{"formula": "clean Cu(111) surface", "case": "reaction C6H5S* + H2O → PhSH + OH* at a full inhibitor layer of benzenethiol (bound by PhSH → C6H5S* + ½ H2; 5.4 per nm²), 1.48 nm² cell", "xc": "r2SCAN+rVV10", "H–S separation at the saddle point for the bond that forms [angstrom]": 1.48, "O–H separation at the saddle point for the bond that breaks [angstrom]": 1.40, "smallest of the 3 scissile sulfur–copper bond distances at the transition state [angstrom]": 2.59, "longest sulfur–copper distance in the transition state among the 3 such bonds broken in the reaction [angstrom]": 2.99, "TS imaginary frequency (lower bound) [cm⁻¹]": 397, "ZPE(TS) − ZPE(separated reactants) [eV]": -0.07}